Within r²SCAN with HSE06 band edges, the point defect P_Al in Al8SbAs7 in F-43m (ordered alloy, 16e, local environment 3As+1Sb, average bond 2.49 Å) is found to have a (+2/+1) defect level above the top of the valence band of 0.64 eV, a (+2/+1) defect level below the bottom of the conduction band of 1.01 eV, a (+1/0) defect level above the top of the valence band of 1.06 eV and a (+1/0) defect level below the bottom of the conduction band of 0.59 eV.
Within HISS, C on N's site in h-BN in P63/mmc (net spin 1 μB at charge 0 and 0 μB at charge -1) (remark: this method missed its lab check) is found to have a (0/−1) defect level above the top of the valence band of 2.97 eV and a (0/−1) defect level below the bottom of the conduction band of 3.29 eV.
Within r²SCAN+rVV10 with spin–orbit coupling, Si on Sn's site in free-standing monolayer SnSe (puckered) (remark: one charge is never the lowest in HSE06 (negative U); such values missed their lab check) is found to have a (+1/0) defect level above the top of the valence band of 0.02 eV, a (+1/0) defect level below the bottom of the conduction band of 1.28 eV and an ε(+1/0) vs. vacuum of -4.62 eV.
an extra Ag atom in amorphous SiO2 of ordinary density, built by bond switching (mean over cells' lowest sites) was studied in DFT (r2SCAN) (remark: not checked against measurements; the glass is a bond-switching model), where its (+1/0) defect level above the top of the valence band equals 4.19 eV and its (0/−1) defect level above the top of the valence band equals 4.69 eV.
Interstitial Si in rock-salt PbSe in Fm-3m was studied in r²SCAN+rVV10 with HSE06 band edges (remark: a lower state may be missing; spin-orbit coupling matters here, and is left out; this method missed its lab check), where its (+4/+2) defect level above the top of the valence band equals 0.42 eV and its (+4/+2) defect level below the bottom of the conduction band equals 0.30 eV.
The point defect Ni_i in cubic ceria was studied in hybrid DFT (HSE06) (remark: a lower state may be missing; less sure for a partly filled d or f shell; r2SCAN misplaces the host's 4f levels; the host's gap may be too narrow; this method missed its lab check), where its (+2/+1) defect level above the top of the valence band equals 2.62 eV, its (+2/+1) defect level below the bottom of the conduction band equals 1.01 eV, its (+1/0) defect level above the top of the valence band equals 3.24 eV and its (+1/0) defect level below the bottom of the conduction band equals 0.39 eV.
Within DD-RSH-CAM, the point defect H_i in AlGaSb2 in P-4m2 (alloy with ordered site occupancies) (remark: a lower state may be missing; spin-orbit coupling matters here, and is left out; this method missed its lab check) is found to have a (+1/−1) defect level above the top of the valence band of 0.47 eV and a (+1/−1) defect level below the bottom of the conduction band of 0.69 eV.
Rh on Zr's site in HfZrO4 in P21 (an ordered alloy) was studied in DD-RSH-CAM (remark: less sure for a partly filled d or f shell), where its (+1/0) defect level above the top of the valence band equals 1.66 eV, its (+1/0) defect level below the bottom of the conduction band equals 5.06 eV, its (0/−1) defect level above the top of the valence band equals 2.35 eV, its (0/−1) defect level below the bottom of the conduction band equals 4.37 eV, its (−1/−2) defect level above the top of the valence band equals 4.09 eV and its (−1/−2) defect level below the bottom of the conduction band equals 2.63 eV.
Within HISS, H_i–Mg_Al in α-alumina in R-3c (spin-polarized, total moment 1 μB at charge state -1 and 0 μB at charge state -2, not the lowest-energy structure but a metastable one at charge state -1) (remark: one charge is never the lowest (negative U); the pair isn't bound at some charges; this method missed its lab check) is found to have a (−1/−2) defect level above the top of the valence band of 5.92 eV and a (−1/−2) defect level below the bottom of the conduction band of 3.53 eV.
Within hybrid DFT (HSE06), the point defect Re_In in indium antimonide (remark: an unsure finite-size correction; spin-orbit coupling matters here, and is left out; less sure for a partly filled d or f shell; a charge may not be stable; this method missed its lab check) is found to have a (+1/0) defect level above the top of the valence band of 0.03 eV and a (+1/0) defect level below the bottom of the conduction band of 0.33 eV.
Within DFT (r2SCAN), V_O–N_O in monoclinic hafnium oxide in P2_1/c (3-fold Hf-coordinated O site (mean distance 2.08 Å) and 3-fold Hf-coordinated O site (mean distance 2.08 Å), total magnetic moment 0 μB for q = +3 and 1 μB for q = +2, metastable configuration for q = +2) (remark: one charge is never the lowest (negative U); this method missed its lab check) is found to have a (+3/+2) defect level above the top of the valence band of 2.95 eV and a (+3/+2) defect level below the bottom of the conduction band of 1.64 eV.
Within G0W0@r²SCAN + r²SCAN+rVV10 relaxation energies, Pd on Cd's site in zinc-blende CdTe in F-43m (remark: spin-orbit coupling matters here, and is left out; less sure for a partly filled d or f shell; a charge may not be stable; not converged with the cell's size; not checked against measurements) is found to have a (−1/−2) defect level above the top of the valence band of 1.76 eV.
The point defect Pt_Si in beta-silicon carbide (minimum-energy configuration at every charge state) was studied in DD-r²SCAN (remark: the spin is unsure; not checked against measurements), where its (+1/0) defect level above the top of the valence band equals 1.35 eV, its pressure coefficient of the energy separation from the VBM up to the (+1/0) level equals 5 meV/GPa and its d[EC − ε(+1/0)]/dP equals -7 meV/GPa.
Within DD-RSH-CAM, interstitial N in luzonite Ga3AlAs4 in P-43m (an ordered alloy) (remark: a lower state may be missing; this method missed its lab check) is found to have a (+1/0) defect level above the top of the valence band of 0.13 eV, a (+1/0) defect level below the bottom of the conduction band of 1.76 eV, a (0/−1) defect level above the top of the valence band of 0.88 eV and a (0/−1) defect level below the bottom of the conduction band of 1.01 eV.
Within HISS, V_N–Ge_Ga in gallium nitride (spin-polarized, total moment 0 μB at charge state +2 and 1 μB at charge state +1, not the lowest-energy structure but a metastable one at charge state +1) (remark: the pair isn't bound at some charges; this method missed its lab check) is found to have a (+2/+1) defect level above the top of the valence band of 2.74 eV and a (+2/+1) defect level below the bottom of the conduction band of 1.31 eV.
Within DD-r²SCAN, the point defect Zn_Ti in rutile (titanium dioxide) (spin-polarized, total moment 0 μB at charge state 0 and 1 μB at charge state -1, not the lowest-energy structure but a metastable one at charge state -1) (remark: one charge is never the lowest (negative U); depends on the cell's size) is found to have a (0/−1) defect level above the top of the valence band of 3.09 eV and a (0/−1) defect level below the bottom of the conduction band of 0.39 eV.
Within DD-RSH-CAM, the point defect Ni_i in alpha-quartz germanium dioxide in P3_121 (remark: a lower state may be missing; less sure for a partly filled d or f shell; a charge may not be stable; the host's gap may be too wide; this method missed its lab check) is found to have a (0/−1) defect level above the top of the valence band of 8.37 eV and a (0/−1) defect level below the bottom of the conduction band of 0.01 eV.
Within DD-r²SCAN, V_O–Zr_Ga in beta-gallium oxide in C2/m (CN(Ga site) = 6 O at 2.00 Å on average, CN(O site) = 3 Ga at 1.87 Å on average, total moment 1 μ_B in the +2 charge state and 0 μ_B in the +1 charge state, using the metastable structure of the +2 charge state) (remark: one charge is never the lowest (negative U); the pair isn't bound at some charges) is found to have a (+2/+1) defect level above the top of the valence band of 2.32 eV and a (+2/+1) defect level below the bottom of the conduction band of 3.22 eV.
Within r²SCAN with HSE06 band edges, the point defect Pt_Sc in Al7ScN8 in Cm (alloy with ordered site occupancies) (remark: spin-orbit coupling matters here, and is left out; less sure for a partly filled d or f shell; the host's gap may be too narrow) is found to have a (−1/−2) defect level above the top of the valence band of 3.85 eV and a (−1/−2) defect level below the bottom of the conduction band of 1.50 eV.
N_O–Al_Zn in zinc oxide (minimum-energy configuration at every charge state) was studied in DD-r²SCAN (remark: the pair may not be bound; not checked against measurements), where its (+1/0) defect level above the top of the valence band equals 1.14 eV, its pressure coefficient of the energy separation from the VBM up to the (+1/0) level equals -18 meV/GPa and its d[EC − ε(+1/0)]/dP equals 33 meV/GPa.
Within hybrid DFT (HSE06), the point defect Nb_In in AlInP2 in P-4m2 (remark: less sure for a partly filled d or f shell; a charge may not be stable) is found to have a (+2/+1) defect level above the top of the valence band of 0.11 eV, a (+2/+1) defect level below the bottom of the conduction band of 2.15 eV, a (0/−1) defect level above the top of the valence band of 2.16 eV and a (0/−1) defect level below the bottom of the conduction band of 0.10 eV.
Within PBEsol on r²SCAN geometries, Ni interstitial in a-AlN (cell average, taking the minimum-energy configuration from each cell) (remark: not checked against measurements; a learned potential made the glass; charge or spin leaves the guest in some cells) is found to have a (0/−1) defect level above the top of the valence band of 2.26 eV.
Within DD-RSH-CAM, the point defect Ag_Ga in AlGa7As8 in F-43m (ordered alloy, 24g site, 4 As neighbours at a mean 2.46 Å) (remark: spin-orbit coupling matters here, and is left out; may be too deep; less sure for a partly filled d or f shell) is found to have a (0/−1) defect level above the top of the valence band of 0.40 eV, a (0/−1) defect level below the bottom of the conduction band of 1.31 eV, a (−1/−2) defect level above the top of the valence band of 0.82 eV and a (−1/−2) defect level below the bottom of the conduction band of 0.89 eV.
Within DD-RSH-CAM, Ag on Ga's site in GaAl3P4 in P-43m (an ordered alloy) (remark: less sure for a partly filled d or f shell) is found to have a (+1/0) defect level above the top of the valence band of 0.29 eV, a (+1/0) defect level below the bottom of the conduction band of 2.17 eV, a (0/−1) defect level above the top of the valence band of 0.82 eV, a (0/−1) defect level below the bottom of the conduction band of 1.64 eV, a (−1/−2) defect level above the top of the valence band of 1.30 eV and a (−1/−2) defect level below the bottom of the conduction band of 1.16 eV.
The point defect C_Se in paraguanajuatite (bismuth selenide) (6c Wyckoff site, 3 Bi neighbors, mean distance 2.85 Å) was studied in DD-RSH-CAM (remark: spin-orbit coupling matters here, and is left out; may be too deep; a charge may not be stable; this method missed its lab check), where its (−1/−2) defect level above the top of the valence band equals 0.57 eV and its (−1/−2) defect level below the bottom of the conduction band equals 0.18 eV.
Pd on La's site in cubic La2O3 in Ia-3 (on the 8a site with 6 O neighbours at a mean 2.45 Å) was studied in hybrid DFT (HSE06) (remark: less sure for a partly filled d or f shell; r2SCAN misplaces the host's 4f levels; a charge may not be stable; the host's gap may be too narrow), where its (+1/0) defect level above the top of the valence band equals 1.92 eV, its (+1/0) defect level below the bottom of the conduction band equals 3.02 eV, its (0/−1) defect level above the top of the valence band equals 1.94 eV and its (0/−1) defect level below the bottom of the conduction band equals 3.01 eV.
B on Si's site next to S on Si's site in diamond cubic Si in Fd-3m (in its lowest form at each charge) was studied in DFT (r2SCAN), where its (+1/0) defect level above the top of the valence band equals 0.51 eV, its pressure coefficient of the energy separation from the VBM up to the (+1/0) level equals -8 meV/GPa and its d[EC − ε(+1/0)]/dP equals -10 meV/GPa.
Within rev-vdW-DF2, a single F adatom on a free-standing 2H-WSe2 monolayer biaxially strained by −2% (compressive) (remark: a carrier spreads over the cell; its spin or shape changed in this method; such values missed their lab check) is found to have a (+1/0) defect level above the top of the valence band of -0.37 eV, a (+1/0) defect level below the bottom of the conduction band of 1.91 eV, an ε(+1/0) vs. vacuum of -5.60 eV, a (0/−1) defect level above the top of the valence band of 0.43 eV, a (0/−1) defect level below the bottom of the conduction band of 1.12 eV and an ε(0/-1) vs. vacuum of -4.81 eV.
Within DFT (r2SCAN), In_Ge–Al_Ge in germanium (net spin moment: 1 μB for charge -1, 0 μB for charge -2) (remark: the pair isn't bound at some charges; this method missed its lab check) is found to have a (−1/−2) defect level above the top of the valence band of 0.30 eV and a (−1/−2) defect level below the bottom of the conduction band of 0.15 eV.
H_i–Hf_Al in aluminum nitride (minimum-energy configuration at every charge state) was studied in hybrid DFT (HSE06) (remark: the pair may not be bound; not checked against measurements), where its (+2/0) defect level above the top of the valence band equals 2.38 eV, its pressure coefficient of the energy separation from the VBM up to the (+2/0) level equals 2 meV/GPa and its d[EC − ε(+2/0)]/dP equals 41 meV/GPa.
Mg_Si–B_Si in β-silicon nitride (minimum-energy configuration at every charge state) was studied in DFT (r2SCAN) (remark: the pair may not be bound; not checked against measurements), where its (−2/−3) defect level above the top of the valence band equals 2.06 eV, its pressure coefficient of the energy separation from the VBM up to the (-2/-3) level equals 6 meV/GPa and its d[EC − ε(-2/-3)]/dP equals 8 meV/GPa.
Within r²SCAN with HSE06 band edges, the point defect Au_i in cubic scandium oxide (remark: a lower state may be missing; spin-orbit coupling matters here, and is left out; less sure for a partly filled d or f shell; the host's gap may be too narrow) is found to have a (+2/+1) defect level above the top of the valence band of 1.62 eV, a (+2/+1) defect level below the bottom of the conduction band of 4.07 eV, a (+1/−1) defect level above the top of the valence band of 3.76 eV and a (+1/−1) defect level below the bottom of the conduction band of 1.93 eV.